First-principles data

orthorhombic Sc4BiSbN [No. 63]
functional: r²SCAN
computed band gap with spin-orbit coupling: 0.00 eV

TmScIn2Te4 [P2/m]
functional: r2SCAN+rVV10
remark: 4f levels left out
computed band gap with spin-orbit coupling: 0.00 eV

rhombohedral CdSnSbAs [No. 160]
functional: HSE06
computed band gap with spin-orbit coupling: 0.00 eV

cubic Na4LiPu3O12 [No. 229]
functional: r²SCAN
computed band gap with spin-orbit coupling: 0.10 eV